Task: estimate the PET-MAD-S 1.6 (machine-learned potential) result for Au2Cu (space group Cmcm).
Answer: ΔE_f -0.01 eV per atom

Q: What does PBEsol give for CaSnO3 (calcium stannate) (space group P4/mbm) (in the unit cell of CaZrO3)?
A: The directionally averaged hole effective mass (harmonic mean) is 1.013 mₑ and the median optical transition energy E_med is 7.621 eV.

Task: estimate the PBEsol result for InSb3Al4N8 (space group R3m).
Answer: mean density of states in a window of roughly ±0.4 eV centred on E_F 0.252 states/eV per atom

Q: What does MACE-MPA-0 (machine-learned potential) give for SrSbAsO6 (space group P-31m)?
A: The ΔE_f is -1.99 eV per atom.